First-principles data

[r2SCAN] La2Pt3SnSi4 (lanthanum platinum tin silicide) (space group P-4m2, tetragonal): ρλ along the worst axis = 54.2 ×10⁻¹⁶ Ω m²
[r2SCAN] CrB-type HfAl (space group Cmcm, orthorhombic): ρλ along the worst axis = 21.1 ×10⁻¹⁶ Ω m²
[r2SCAN] ScIrSi (scandium iridium silicide) (space group Pnma, orthorhombic): ρλ along the worst axis = 63.0 ×10⁻¹⁶ Ω m²
[r2SCAN] BaHf3N4 (barium hafnium nitride) (space group P63/mmc, hexagonal): ρλ along the worst axis = 20.0 ×10⁻¹⁶ Ω m²
[r2SCAN] Sc2TaGe2 (scandium tantalum germanide) (space group P4/mbm, tetragonal): ρλ along the worst axis = 134 ×10⁻¹⁶ Ω m²
[r2SCAN+rVV10] Ag3Po2Cl2 (space group C2/m): ρλ along the worst axis = 53.2 ×10⁻¹⁶ Ω m²
[r2SCAN] LaNiGa2Al4 (space group P4/mmm): ρλ along the worst axis = 29.6 ×10⁻¹⁶ Ω m²
[r2SCAN] Ba3Pt2Au4 intermetallic (space group C2/m, monoclinic): ρλ along the worst axis = 68.3 ×10⁻¹⁶ Ω m²